First-principles data

r2SCAN+rVV10 run on WTi3O8 [Pmm2] finished: DOS within ~0.4 eV of EF = 0.352 states/eV per atom, electron spin polarization in an energy window around EF = 37.70 %, largest on-site spin moment = 0.535 μB
DFT-PBEsol run on Ti2CuSn [P4/mmm] finished: DOS within ~0.4 eV of EF = 1.011 states/eV per atom
BLYP run on SnGe2 [Cm], Sb substituting for Ge (site 6 of 8), 1 in 24 finished: DOS within ~0.4 eV of EF = 0.194 states/eV per atom
optB88-vdW run on Sc4AuZnGa2 [R-3m], neutral Sc antisite on the Au site (ScAu), 32-atom host supercell finished: DOS within ~0.4 eV of EF = 0.916 states/eV per atom
DFT (LDA) run on TiNi2Te3 [P21/m] finished: DOS within ~0.4 eV of EF = 0.801 states/eV per atom
DFT-HSE06 run on Zr6IrSb2 [P31m], neutral Zr-on-Sb antisite, 27-atom cell finished: DOS within ~0.4 eV of EF = 0.663 states/eV per atom
DFT-r2SCAN run on MoVS3Te [P-6m2] finished: DOS within ~0.4 eV of EF = 0.328 states/eV per atom, electron spin polarization in an energy window around EF = -24.86 %, largest on-site spin moment = 0.977 μB
DFT-PBEsol run on Ba2MgZnGe2 [C2/m] finished: DOS within ~0.4 eV of EF = 0.344 states/eV per atom, enthalpy of mixing ΔH_mix from the P63/mmc end members BaZnGe and BaMgGe = 15.43 meV atom⁻¹
DFT-PBEsol run on Ge3C4 [Cm] finished: DOS within ~0.4 eV of EF = 0.173 states/eV per atom
DFT-HSE06 run on L11 PdAg [R-3m], In dopant on a Pd site (InPd), 1 out of 16 (remark: doubtful) finished: DOS within ~0.4 eV of EF = 0.304 states/eV per atom
DFT-r2SCAN run on Y5RhAu4 [P4/mmm] finished: DOS within ~0.4 eV of EF = 0.592 states/eV per atom
DFT-HSE06 run on Cu2HfP2 [P-3m1], Ta dopant on a Hf site (TaHf), 1 out of 6 finished: DOS within ~0.4 eV of EF = 0.170 states/eV per atom